Computed values

r²SCAN run on tetragonal Ta₄Re (space group I4/m) finished: calculated band gap = 0.00 eV
HSE06 run on monoclinic LiGeSi₃As₄ (space group Cm) finished: calculated band gap = 1.96 eV
r²SCAN run on NaTlCu12Al16Th2O48 (space group F23) finished: calculated band gap = 1.34 eV
r²SCAN run on monoclinic Zr₅Ge₂ (space group C2/c) finished: calculated band gap = 0.00 eV